When PtAg5 (Cmmm) is calculated with EAM (force field), the volume per atom is 16.3 Å3/atom.

We ran HSE on Sr2RuHgO6 (C2/m) and found that its total magnetic moment per atom is 0.20 Bohr magnetons per atom.

We ran GGA-PBEsol on ordered CuAlSe0.5Te1.5 (C2) (remark: doubtful) and found that its static ε_r is 11.5.

We ran optB88-vdW on Li2ZnSiS4 (I-4) and found that its computed band gap is 3.49 eV. As measured, Li2ZnSiS4 (orthorhombic) has a band gap of 3.9 eV.

We ran HSE on Rh2NiSb (I4/mmm) and found that its total magnetic moment per atom is 0.40 Bohr magnetons per atom.

We ran AM05 on ordered Hf0.5Zr0.5N (P-3m1) and found that its volume per atom is 11.5 Å3/atom.

We ran rigid-ion Morse (force field) on ordered Mg1.5Zn0.5SiO4 (Cm) (+1% [001] uniaxial strain) and found that its E(ε) − E(0) is 0.710 meV/atom and its uniaxial normal stress (compression negative) is 2.443 GPa.

We ran GGA-PBEsol on ordered Cs0.5Rb2.5CO3F (Pm) (remark: without LO-TO splitting) and found that its ω_max(Γ) is 1387 1/cm.

We ran SevenNet-l3i5 (machine-learned potential) on FeNi2ZnN (P4/mmm) and found that its ΔH_f is -0.20 eV per atom.

We ran AM05 on Ta2Co3Cu (R-3m) (remark: doubtful: it includes the strain energy of another functional's geometry) and found that its ΔH_f is -0.15 eV per atom.

We ran PET-OMat-S (machine-learned potential) on HfPdPb (F-43m) and found that its volume per atom is 22.4 Å3/atom.

When K2CN2 (C2/m) is calculated with PET-MAD-S 1.6 (machine-learned potential), the volume per atom is 17.9 Å3/atom.

When GaGeTe (C2/m) (+2.25% [100] uniaxial strain) is calculated with r²SCAN+rVV10, the volume per atom is 28.0 Å3/atom.

We ran PET-MAD-S 1.6 (machine-learned potential) on Pb2HgSe2Te (P-3m1) and found that its volume per atom is 29.2 Å3/atom.

We ran SevenNet-l3i5 (machine-learned potential) on ZrV4W (F-43m) (6 GPa) and found that its volume per atom is 15.0 Å3/atom.

When Ni8Li3Cu (P-3m1) is calculated with GGA-PBEsol, the c13 is 57.96 GPa, the c33 is 259.2 GPa, the c44 is 43.32 GPa, the highest phonon frequency at q = 0 for the cell used in the calculation is 573.3 1/cm, the highest spin magnetic moment among all atomic sites is 0.426 μ_B and the enthalpy of mixing ΔH_mix from the P-3m1 end members Ni2Cu and Ni2Li is -18.53 meV/atom.